Relaxed structures from a DFT study of these cases:
- MoCl5 adsorbed on θ-TaN(0001), with a full layer of NH in the places of the next N
- the reaction N-H* + MoCl5 → N-MoCl4* + HCl on θ-TaN(0001), with a full layer of NH in the places of the next N

They can include metastable forms and reference structures, such as a clean host or a free molecule. Learned potentials proposed many of the starting structures, and made any amorphous part.

A slab (Cl5H12MoN48Ta48, net moment 0.2 μB), relaxed in r2SCAN+rVV10 with the first 36 atoms held:
114
Lattice="10.1499 0 0 -5.0749 8.79 0 0 0 30" pbc="T T F"
Ta 0 0 6
Ta 5.075 0 6
Ta 2.537 1.465 6
Ta 7.612 1.465 6
Ta 0 2.93 6
Ta 5.075 2.93 6
Ta -2.537 4.395 6
Ta 2.537 4.395 6
Ta 0 5.86 6
Ta 5.075 5.86 6
Ta -2.537 7.325 6
Ta 2.537 7.325 6
N 3.383 0 7.44
N 8.458 0 7.44
N 0.846 1.465 7.44
N 5.921 1.465 7.44
N -1.692 2.93 7.44
N 3.383 2.93 7.44
N 0.846 4.395 7.44
N 5.921 4.395 7.44
N -1.692 5.86 7.44
N 3.383 5.86 7.44
N -4.229 7.325 7.44
N 0.846 7.325 7.44
Ta 0 0 8.88
Ta 5.075 0 8.88
Ta 2.537 1.465 8.88
Ta 7.612 1.465 8.88
Ta 0 2.93 8.88
Ta 5.075 2.93 8.88
Ta -2.537 4.395 8.88
Ta 2.537 4.395 8.88
Ta 0 5.86 8.88
Ta 5.075 5.86 8.88
Ta -2.537 7.325 8.88
Ta 2.537 7.325 8.88
N 3.383 0 10.316
N 8.458 0 10.316
N 0.846 1.464 10.315
N 5.921 1.464 10.314
N -1.691 2.929 10.315
N 3.383 2.93 10.315
N 0.846 4.395 10.315
N 5.92 4.396 10.314
N -1.692 5.86 10.315
N 3.383 5.86 10.316
N -4.23 7.325 10.315
N 0.845 7.325 10.314
Ta 0 0.001 11.772
Ta 5.075 0 11.768
Ta 2.538 1.466 11.769
Ta 7.612 1.466 11.769
Ta 0.001 2.93 11.77
Ta 5.077 2.93 11.771
Ta 2.538 4.394 11.769
Ta 7.612 4.393 11.767
Ta -0.001 5.859 11.769
Ta 5.075 5.86 11.771
Ta -2.538 7.325 11.767
Ta 2.538 7.326 11.768
N 0.843 1.465 13.178
N 5.917 1.466 13.173
N -1.69 2.929 13.168
N 3.387 2.93 13.173
N 0.842 4.397 13.175
N 5.916 4.394 13.174
N -1.686 5.861 13.166
N 3.389 5.861 13.169
N 0.838 7.322 13.173
N 5.913 7.327 13.176
N -1.686 8.789 13.167
N 3.39 8.789 13.171
Ta 5.054 -0.001 14.64
Ta 2.554 1.474 14.639
Ta 7.62 1.483 14.64
Ta -0.008 2.932 14.641
Ta 5.083 2.929 14.645
Ta 2.554 4.388 14.636
Ta 7.619 4.373 14.631
Ta -0.024 5.857 14.647
Ta 5.055 5.861 14.65
Ta -2.528 7.325 14.631
Ta 2.551 7.326 14.63
Ta 10.13 0.004 14.65
N -1.728 5.861 15.845
N 0.861 7.321 15.847
N -1.721 8.787 15.845
N 5.932 1.447 15.86
N 0.864 1.462 15.865
N -1.689 2.93 15.856
N 3.379 2.93 15.862
N 0.87 4.403 15.851
N 5.932 4.414 15.867
N 3.356 5.864 15.854
N -4.217 7.326 15.861
N 3.357 8.786 15.861
H 5.935 1.378 16.872
H 0.888 1.453 16.878
H 3.333 2.94 16.874
H -1.697 2.976 16.869
H 0.878 4.434 16.867
H 5.966 4.459 16.88
H -1.831 5.874 16.856
H 3.271 5.892 16.867
H -4.132 7.309 16.874
H 0.963 7.333 16.859
H -1.728 8.748 16.862
H 3.322 8.733 16.873
Cl -0.684 4.428 18.753
Cl -0.141 8.773 18.763
Cl 1.941 6.31 19.102
Cl -2.759 6.894 19.095
Mo -0.411 6.598 19.491
Cl -0.414 6.589 21.703

A slab (Cl5H12MoN48Ta48, net moment 1.9 μB), relaxed in r2SCAN+rVV10 with the first 36 atoms held:
114
Lattice="10.1499 0 0 -5.0749 8.79 0 0 0 30" pbc="T T F"
Ta 0 0 6
Ta 5.075 0 6
Ta 2.537 1.465 6
Ta 7.612 1.465 6
Ta 0 2.93 6
Ta 5.075 2.93 6
Ta -2.537 4.395 6
Ta 2.537 4.395 6
Ta 0 5.86 6
Ta 5.075 5.86 6
Ta -2.537 7.325 6
Ta 2.537 7.325 6
N 3.383 0 7.44
N 8.458 0 7.44
N 0.846 1.465 7.44
N 5.921 1.465 7.44
N -1.692 2.93 7.44
N 3.383 2.93 7.44
N 0.846 4.395 7.44
N 5.921 4.395 7.44
N -1.692 5.86 7.44
N 3.383 5.86 7.44
N -4.229 7.325 7.44
N 0.846 7.325 7.44
Ta 0 0 8.88
Ta 5.075 0 8.88
Ta 2.537 1.465 8.88
Ta 7.612 1.465 8.88
Ta 0 2.93 8.88
Ta 5.075 2.93 8.88
Ta -2.537 4.395 8.88
Ta 2.537 4.395 8.88
Ta 0 5.86 8.88
Ta 5.075 5.86 8.88
Ta -2.537 7.325 8.88
Ta 2.537 7.325 8.88
N 3.383 0.001 10.315
N 8.459 0 10.314
N 0.845 1.465 10.315
N 5.92 1.466 10.315
N -1.691 2.93 10.314
N 3.384 2.93 10.315
N 0.846 4.395 10.315
N 5.921 4.395 10.316
N -1.692 5.86 10.315
N 3.384 5.859 10.315
N -4.229 7.325 10.316
N 0.846 7.325 10.314
Ta 0 0 11.771
Ta 2.535 1.466 11.771
Ta 7.612 1.464 11.767
Ta 0 2.931 11.769
Ta 5.075 2.93 11.769
Ta -2.536 4.394 11.769
Ta 2.536 4.395 11.769
Ta -0.001 5.86 11.77
Ta 5.074 5.861 11.768
Ta -2.536 7.327 11.77
Ta 2.538 7.325 11.769
Ta 0 8.788 11.768
N 0.851 1.465 13.175
N 5.924 1.466 13.169
N 3.382 2.931 13.177
N 8.454 2.934 13.169
N 0.845 4.395 13.172
N 5.922 4.387 13.171
N -1.691 5.86 13.175
N 3.383 5.863 13.171
N -4.231 7.33 13.173
N 0.848 7.325 13.173
N -1.696 8.788 13.171
N 3.382 8.783 13.174
Ta 2.514 1.474 14.644
Ta 7.596 1.455 14.63
Ta 0.005 2.948 14.639
Ta 5.095 2.931 14.648
Ta -2.522 4.376 14.641
Ta 2.514 4.398 14.638
Ta -0.002 5.859 14.643
Ta 5.066 5.879 14.631
Ta -2.524 7.348 14.645
Ta 2.539 7.319 14.644
Ta 0.012 8.771 14.631
Ta 5.084 8.772 14.647
N 5.911 1.46 15.847
N 8.463 2.901 15.848
N 5.915 4.42 15.847
N 3.398 0.027 15.855
N 8.465 0.011 15.862
N 0.826 1.467 15.866
N 3.401 2.942 15.852
N 0.841 4.394 15.867
N 3.399 5.839 15.856
N -1.714 5.867 15.859
N -4.215 7.306 15.863
N 0.845 7.328 15.867
H 3.436 0.048 16.868
H 8.423 0.077 16.876
H 5.925 1.392 16.86
H 0.818 1.472 16.88
H 3.442 2.948 16.869
H 8.433 2.89 16.864
H 0.86 4.372 16.88
H 5.858 4.498 16.859
H -1.77 5.835 16.871
H 3.481 5.778 16.868
H 5.906 7.248 16.875
H 0.846 7.383 16.88
Cl 4.234 1.65 18.769
Cl -2.426 4.287 18.772
Cl 7.4 1.084 19.137
Cl 4.554 4.864 19.108
Mo 5.978 2.973 19.512
Cl 5.955 2.988 21.723

A slab (Cl5H12MoN48Ta48, net moment 1.9 μB), relaxed in r2SCAN+rVV10 with the first 36 atoms held:
114
Lattice="10.1499 0 0 -5.0749 8.79 0 0 0 30" pbc="T T F"
Ta 0 0 6
Ta 5.075 0 6
Ta 2.537 1.465 6
Ta 7.612 1.465 6
Ta 0 2.93 6
Ta 5.075 2.93 6
Ta -2.537 4.395 6
Ta 2.537 4.395 6
Ta 0 5.86 6
Ta 5.075 5.86 6
Ta -2.537 7.325 6
Ta 2.537 7.325 6
N 3.383 0 7.44
N 8.458 0 7.44
N 0.846 1.465 7.44
N 5.921 1.465 7.44
N -1.692 2.93 7.44
N 3.383 2.93 7.44
N 0.846 4.395 7.44
N 5.921 4.395 7.44
N -1.692 5.86 7.44
N 3.383 5.86 7.44
N -4.229 7.325 7.44
N 0.846 7.325 7.44
Ta 0 0 8.88
Ta 5.075 0 8.88
Ta 2.537 1.465 8.88
Ta 7.612 1.465 8.88
Ta 0 2.93 8.88
Ta 5.075 2.93 8.88
Ta -2.537 4.395 8.88
Ta 2.537 4.395 8.88
Ta 0 5.86 8.88
Ta 5.075 5.86 8.88
Ta -2.537 7.325 8.88
Ta 2.537 7.325 8.88
N 3.388 0.001 10.308
N 8.462 0.001 10.31
N 0.842 1.462 10.31
N 5.925 1.47 10.306
N -1.698 2.941 10.332
N 3.381 2.933 10.308
N 0.84 4.393 10.306
N 5.934 4.394 10.326
N -1.698 5.848 10.327
N 3.38 5.856 10.308
N -4.226 7.322 10.304
N 0.844 7.329 10.308
Ta 5.083 0.013 11.756
Ta 2.537 1.466 11.756
Ta 7.623 1.464 11.769
Ta -0.004 2.92 11.77
Ta 5.068 2.937 11.76
Ta 2.522 4.394 11.756
Ta -0.003 5.87 11.76
Ta 5.067 5.852 11.757
Ta -2.526 7.328 11.756
Ta 2.537 7.325 11.756
Ta -5.068 8.778 11.759
Ta -2.538 4.395 11.895
N 5.824 4.396 13.141
N -1.643 5.945 13.142
N 3.392 0.002 13.158
N 0.846 1.457 13.168
N 5.937 1.488 13.177
N -1.641 2.844 13.169
N 3.383 2.935 13.162
N 0.818 4.393 13.177
N 3.377 5.854 13.158
N -4.215 7.302 13.171
N 0.842 7.328 13.162
N 3.39 8.786 13.169
Ta 5.094 0.029 14.611
Ta 7.678 1.435 14.642
Ta 2.545 1.463 14.605
Ta -0.006 2.859 14.642
Ta 5.039 2.97 14.616
Ta 2.503 4.392 14.612
Ta 5.035 5.822 14.608
Ta -0.014 5.913 14.617
Ta -2.483 7.339 14.608
Ta 2.537 7.317 14.605
Ta -5.053 8.751 14.617
N 3.403 0.018 15.829
N 0.878 1.421 15.845
N 5.976 1.552 15.809
N 3.367 2.934 15.838
N 0.744 4.392 15.81
N 3.36 5.852 15.83
N -4.173 7.229 15.811
N 0.851 7.342 15.838
N 3.406 8.741 15.845
N 5.833 4.413 16.004
N -1.662 5.945 16.003
N -1.57 2.72 16.159
H 5.99 1.627 16.821
H 3.427 2.894 16.849
Ta -2.509 4.346 16.828
H 0.669 4.416 16.821
H 5.245 4.492 16.849
H 3.445 5.899 16.841
H -1.438 6.494 16.849
H -4.146 7.184 16.828
H 0.854 7.272 16.85
H -1.756 8.757 16.84
H 0.918 1.465 16.856
H -1.227 2.127 16.913
H 3.345 8.73 16.857
Cl 6.58 2.902 18.673
Cl -0.728 4.546 18.675
Cl 4.852 5.844 18.999
Cl -2.415 7.509 18.996
Mo -3.052 5.284 19.34
Cl 7.57 4.457 21.412

A slab (Cl5H12MoN48Ta48, net moment 0.5 μB), relaxed in r2SCAN+rVV10 with the first 36 atoms held:
114
Lattice="10.1499 0 0 -5.0749 8.79 0 0 0 30" pbc="T T F"
Ta 0 0 6
Ta 5.075 0 6
Ta 2.537 1.465 6
Ta 7.612 1.465 6
Ta 0 2.93 6
Ta 5.075 2.93 6
Ta -2.537 4.395 6
Ta 2.537 4.395 6
Ta 0 5.86 6
Ta 5.075 5.86 6
Ta -2.537 7.325 6
Ta 2.537 7.325 6
N 3.383 0 7.44
N 8.458 0 7.44
N 0.846 1.465 7.44
N 5.921 1.465 7.44
N -1.692 2.93 7.44
N 3.383 2.93 7.44
N 0.846 4.395 7.44
N 5.921 4.395 7.44
N -1.692 5.86 7.44
N 3.383 5.86 7.44
N -4.229 7.325 7.44
N 0.846 7.325 7.44
Ta 0 0 8.88
Ta 5.075 0 8.88
Ta 2.537 1.465 8.88
Ta 7.612 1.465 8.88
Ta 0 2.93 8.88
Ta 5.075 2.93 8.88
Ta -2.537 4.395 8.88
Ta 2.537 4.395 8.88
Ta 0 5.86 8.88
Ta 5.075 5.86 8.88
Ta -2.537 7.325 8.88
Ta 2.537 7.325 8.88
N 3.384 0 10.314
N 8.458 0 10.315
N 0.846 1.465 10.314
N 5.92 1.465 10.316
N -1.692 2.93 10.314
N 3.383 2.93 10.315
N 0.846 4.395 10.315
N 5.92 4.395 10.315
N -1.691 5.86 10.314
N 3.383 5.86 10.315
N -4.229 7.325 10.314
N 0.846 7.325 10.315
Ta -0.001 -0.001 11.768
Ta 2.537 1.465 11.769
Ta 7.613 1.465 11.77
Ta -0.001 2.93 11.767
Ta 5.075 2.931 11.77
Ta -2.538 4.395 11.771
Ta 2.538 4.395 11.769
Ta 0 5.86 11.77
Ta 5.074 5.86 11.769
Ta -2.537 7.325 11.767
Ta 2.538 7.325 11.772
Ta 0.001 8.789 11.768
N 3.38 0.004 13.17
N 0.854 1.465 13.169
N 5.924 1.466 13.169
N 3.378 2.924 13.175
N 8.453 2.936 13.173
N 0.846 4.395 13.168
N 5.926 4.394 13.174
N -1.694 5.855 13.172
N 3.38 5.865 13.174
N -4.229 7.325 13.165
N 0.852 7.324 13.174
N 3.38 8.786 13.174
Ta 5.091 0.001 14.632
Ta 2.524 1.461 14.647
Ta 7.597 1.467 14.642
Ta 0.004 2.945 14.628
Ta 5.087 2.93 14.64
Ta -2.537 4.398 14.649
Ta 2.523 4.394 14.637
Ta 0.009 5.843 14.645
Ta 5.081 5.875 14.639
Ta -2.552 7.324 14.629
Ta 2.54 7.324 14.649
Ta 5.081 8.775 14.636
N 0.823 1.471 15.848
N -4.223 7.32 15.847
N -1.674 8.776 15.845
N 8.463 0.017 15.86
N 5.906 1.464 15.85
N -1.682 2.917 15.863
N 3.39 2.935 15.851
N 0.848 4.388 15.857
N 5.905 4.397 15.864
N 3.393 5.843 15.864
N -1.682 5.879 15.86
N 0.828 7.326 15.864
H 8.518 0.048 16.873
H 5.853 1.443 16.862
H 0.765 1.538 16.86
H -1.633 2.903 16.876
H 3.389 2.919 16.868
H 0.863 4.317 16.87
H 5.874 4.386 16.877
H 3.4 5.81 16.877
H -1.696 5.962 16.874
H -4.202 7.349 16.863
H 0.767 7.344 16.877
H -1.611 8.699 16.856
Cl 4.167 1.596 18.767
Cl -4.949 8.687 18.771
Cl 1.227 2.927 19.112
Cl -2.01 7.358 19.11
Mo 2.146 0.748 19.5
Cl 2.153 0.739 21.712

A slab (Cl5H12MoN48Ta48, net moment 1.9 μB), relaxed in r2SCAN+rVV10 with the first 36 atoms held:
114
Lattice="10.1499 0 0 -5.0749 8.79 0 0 0 30" pbc="T T F"
Ta 0 0 6
Ta 5.075 0 6
Ta 2.537 1.465 6
Ta 7.612 1.465 6
Ta 0 2.93 6
Ta 5.075 2.93 6
Ta -2.537 4.395 6
Ta 2.537 4.395 6
Ta 0 5.86 6
Ta 5.075 5.86 6
Ta -2.537 7.325 6
Ta 2.537 7.325 6
N 3.383 0 7.44
N 8.458 0 7.44
N 0.846 1.465 7.44
N 5.921 1.465 7.44
N -1.692 2.93 7.44
N 3.383 2.93 7.44
N 0.846 4.395 7.44
N 5.921 4.395 7.44
N -1.692 5.86 7.44
N 3.383 5.86 7.44
N -4.229 7.325 7.44
N 0.846 7.325 7.44
Ta 0 0 8.88
Ta 5.075 0 8.88
Ta 2.537 1.465 8.88
Ta 7.612 1.465 8.88
Ta 0 2.93 8.88
Ta 5.075 2.93 8.88
Ta -2.537 4.395 8.88
Ta 2.537 4.395 8.88
Ta 0 5.86 8.88
Ta 5.075 5.86 8.88
Ta -2.537 7.325 8.88
Ta 2.537 7.325 8.88
N 3.387 0 10.31
N 8.463 0 10.309
N 0.843 1.461 10.309
N 5.923 1.469 10.306
N -1.698 2.941 10.328
N 3.381 2.933 10.309
N 0.84 4.395 10.306
N 5.934 4.395 10.327
N -1.698 5.849 10.328
N 3.381 5.857 10.308
N -4.226 7.321 10.306
N 0.844 7.329 10.308
Ta 5.082 0.013 11.76
Ta 2.537 1.464 11.756
Ta 7.624 1.463 11.762
Ta -0.004 2.918 11.761
Ta 5.068 2.938 11.76
Ta 2.523 4.395 11.757
Ta -0.004 5.872 11.761
Ta 5.067 5.852 11.76
Ta -2.526 7.327 11.762
Ta 2.537 7.326 11.756
Ta -5.068 8.778 11.759
Ta -2.538 4.395 11.894
N -1.643 2.846 13.146
N 5.823 4.395 13.146
N -1.643 5.945 13.145
N 3.389 0 13.165
N 8.464 0 13.166
N 0.843 1.458 13.164
N 5.934 1.489 13.18
N 3.379 2.934 13.161
N 0.817 4.395 13.179
N 3.379 5.856 13.161
N -4.215 7.302 13.18
N 0.844 7.332 13.165
Ta 5.091 0.03 14.62
Ta 2.537 1.464 14.604
Ta 7.666 1.455 14.625
Ta -0.017 2.879 14.621
Ta 5.032 2.967 14.617
Ta 2.507 4.395 14.613
Ta 5.032 5.824 14.618
Ta -0.017 5.912 14.62
Ta -2.484 7.334 14.623
Ta 2.538 7.326 14.604
Ta 5.091 8.76 14.62
N 3.395 0.02 15.844
N 0.857 1.446 15.841
N 5.971 1.559 15.825
N 3.357 2.932 15.828
N 0.747 4.396 15.82
N 3.357 5.858 15.829
N 5.971 7.231 15.824
N 0.856 7.344 15.841
N 3.396 8.77 15.845
N -1.637 2.874 16.022
N -1.64 5.914 16.017
N 5.824 4.395 16.05
H 8.777 2.197 16.738
H -1.377 6.587 16.737
H 5.965 1.622 16.84
H 3.429 2.877 16.842
H 0.704 4.395 16.834
H 5.105 4.388 16.786
H 3.432 5.916 16.843
H 5.964 7.169 16.84
H 3.323 0.042 16.855
H 0.894 1.509 16.852
H 0.893 7.28 16.851
H 3.324 8.748 16.856
Ta 7.557 4.393 16.992
Cl 7.829 2.75 18.845
Cl -2.246 6.002 18.86
Cl 4.409 2.752 18.976
Cl 4.48 6.137 18.959
Mo 6.02 4.413 19.344
Cl 6.731 4.39 21.511

A slab (Cl5H12MoN48Ta48, net moment 1.7 μB), relaxed in r2SCAN+rVV10 with the first 36 atoms held:
114
Lattice="10.1499 0 0 -5.0749 8.79 0 0 0 30" pbc="T T F"
Ta 0 0 6
Ta 5.075 0 6
Ta 2.537 1.465 6
Ta 7.612 1.465 6
Ta 0 2.93 6
Ta 5.075 2.93 6
Ta -2.537 4.395 6
Ta 2.537 4.395 6
Ta 0 5.86 6
Ta 5.075 5.86 6
Ta -2.537 7.325 6
Ta 2.537 7.325 6
N 3.383 0 7.44
N 8.458 0 7.44
N 0.846 1.465 7.44
N 5.921 1.465 7.44
N -1.692 2.93 7.44
N 3.383 2.93 7.44
N 0.846 4.395 7.44
N 5.921 4.395 7.44
N -1.692 5.86 7.44
N 3.383 5.86 7.44
N -4.229 7.325 7.44
N 0.846 7.325 7.44
Ta 0 0 8.88
Ta 5.075 0 8.88
Ta 2.537 1.465 8.88
Ta 7.612 1.465 8.88
Ta 0 2.93 8.88
Ta 5.075 2.93 8.88
Ta -2.537 4.395 8.88
Ta 2.537 4.395 8.88
Ta 0 5.86 8.88
Ta 5.075 5.86 8.88
Ta -2.537 7.325 8.88
Ta 2.537 7.325 8.88
N 3.387 0 10.308
N 8.462 0 10.308
N 0.844 1.461 10.307
N 5.923 1.471 10.306
N -1.699 2.941 10.327
N 3.382 2.934 10.31
N 0.841 4.395 10.304
N 5.934 4.395 10.332
N -1.699 5.849 10.327
N 3.382 5.856 10.31
N 0.844 7.329 10.307
N 5.923 7.319 10.306
Ta 5.082 0.014 11.756
Ta 2.538 1.465 11.756
Ta 7.622 1.463 11.76
Ta -0.004 2.919 11.757
Ta 5.068 2.939 11.769
Ta 2.523 4.395 11.759
Ta -0.004 5.871 11.757
Ta 5.068 5.851 11.769
Ta -2.527 7.327 11.76
Ta 2.538 7.325 11.756
Ta -5.068 8.776 11.756
Ta -2.537 4.395 11.894
N -1.642 2.846 13.142
N -1.642 5.945 13.142
N 8.463 0.002 13.162
N 0.843 1.457 13.159
N 5.933 1.49 13.177
N 3.376 2.934 13.169
N 0.819 4.395 13.171
N 5.821 4.395 13.169
N 3.376 5.856 13.169
N 0.843 7.334 13.159
N 5.933 7.3 13.178
N -1.687 8.789 13.162
Ta 5.09 0.031 14.611
Ta 2.531 1.46 14.605
Ta 7.665 1.451 14.617
Ta -0.014 2.876 14.608
Ta 5.016 2.971 14.642
Ta 2.492 4.395 14.617
Ta 5.017 5.819 14.641
Ta -0.014 5.915 14.609
Ta -2.485 7.339 14.617
Ta 2.531 7.331 14.605
Ta 5.09 8.759 14.611
N 3.395 0.013 15.838
N 0.851 1.44 15.83
N 5.969 1.557 15.81
N 3.329 2.925 15.845
N 0.735 4.396 15.811
N 3.33 5.865 15.845
N 5.968 7.235 15.809
N 0.851 7.35 15.83
N 3.395 8.777 15.838
N -1.633 2.861 16.003
N -1.634 5.927 16.003
N 5.678 4.395 16.159
H 8.407 0.019 16.85
H 0.85 1.538 16.841
H 6.028 1.609 16.822
H -1.269 2.392 16.848
H 0.683 4.393 16.828
Ta 7.556 4.394 16.826
H -4.123 7.184 16.821
H 0.849 7.253 16.841
H -1.742 8.77 16.85
H 3.348 2.869 16.856
H 4.994 4.396 16.914
H 3.349 5.923 16.856
H -1.268 6.391 16.851
Cl 6.856 2.749 18.679
Cl -3.328 6.03 18.672
Cl 0.118 2.768 18.991
Cl 0.079 6.1 19.006
Mo -1.507 4.414 19.339
Cl -2.453 4.41 21.414

A slab (Cl4H11MoN48Ta48, net moment 0.4 μB), relaxed in r2SCAN+rVV10 with the first 36 atoms held:
112
Lattice="10.1499 0 0 -5.0749 8.79 0 0 0 30" pbc="T T F"
Ta 0 0 6
Ta 5.075 0 6
Ta 2.537 1.465 6
Ta 7.612 1.465 6
Ta 0 2.93 6
Ta 5.075 2.93 6
Ta -2.537 4.395 6
Ta 2.537 4.395 6
Ta 0 5.86 6
Ta 5.075 5.86 6
Ta -2.537 7.325 6
Ta 2.537 7.325 6
N 3.383 0 7.44
N 8.458 0 7.44
N 0.846 1.465 7.44
N 5.921 1.465 7.44
N -1.692 2.93 7.44
N 3.383 2.93 7.44
N 0.846 4.395 7.44
N 5.921 4.395 7.44
N -1.692 5.86 7.44
N 3.383 5.86 7.44
N -4.229 7.325 7.44
N 0.846 7.325 7.44
Ta 0 0 8.88
Ta 5.075 0 8.88
Ta 2.537 1.465 8.88
Ta 7.612 1.465 8.88
Ta 0 2.93 8.88
Ta 5.075 2.93 8.88
Ta -2.537 4.395 8.88
Ta 2.537 4.395 8.88
Ta 0 5.86 8.88
Ta 5.075 5.86 8.88
Ta -2.537 7.325 8.88
Ta 2.537 7.325 8.88
N 3.383 0 10.315
N 8.458 0 10.315
N 0.846 1.465 10.314
N 5.919 1.466 10.315
N -1.692 2.931 10.315
N 3.385 2.93 10.316
N 0.847 4.395 10.314
N 5.92 4.395 10.314
N -1.692 5.859 10.315
N 3.385 5.86 10.315
N 0.846 7.325 10.314
N 5.92 7.324 10.315
Ta 5.073 0 11.769
Ta 10.148 0 11.768
Ta 2.539 1.464 11.768
Ta 7.61 1.469 11.766
Ta 0 2.932 11.767
Ta 5.078 2.933 11.775
Ta 2.541 4.395 11.766
Ta 7.608 4.395 11.772
Ta -0.001 5.858 11.768
Ta 5.078 5.857 11.774
Ta -2.54 7.321 11.768
Ta 2.539 7.326 11.766
N 8.462 0.006 13.166
N 0.842 1.464 13.172
N 5.912 1.471 13.178
N -1.693 2.936 13.17
N 3.394 2.928 13.175
N 0.85 4.396 13.169
N 5.92 4.395 13.179
N -1.694 5.854 13.174
N 3.392 5.862 13.172
N 0.84 7.325 13.172
N 5.912 7.319 13.179
N -1.689 8.785 13.169
Ta 10.124 0.007 14.639
Ta 2.557 1.459 14.634
Ta 7.61 1.497 14.635
Ta -0.012 2.938 14.631
Ta 2.57 4.396 14.633
Ta -0.014 5.853 14.636
Ta -2.54 7.292 14.638
Ta 2.554 7.333 14.629
Ta -0.027 8.785 14.639
Ta 5.078 2.923 14.665
Ta -2.535 4.394 14.664
Ta 5.077 5.867 14.665
N -1.664 2.921 15.839
N 3.351 2.921 15.848
N 3.35 5.88 15.831
N 8.431 0.007 15.853
N 5.928 1.425 15.858
N 0.86 1.47 15.853
N 0.876 4.395 15.851
N -1.666 5.862 15.856
N 0.861 7.322 15.853
N -4.235 7.367 15.858
N -1.719 8.783 15.858
N 5.914 4.396 16.081
H 3.307 5.876 16.85
H 3.345 0.006 16.872
H 5.912 1.386 16.874
H 0.882 1.471 16.866
H -1.662 2.887 16.858
H 3.323 2.88 16.865
H 0.902 4.392 16.865
H -1.692 5.924 16.871
H 0.884 7.324 16.867
H -4.177 7.386 16.873
H 3.341 8.781 16.867
Mo 5.882 4.355 17.894
Cl 4.694 2.449 18.668
Cl -3.085 6.261 18.654
Cl 7.714 3.186 18.799
Cl 4.03 5.495 18.8
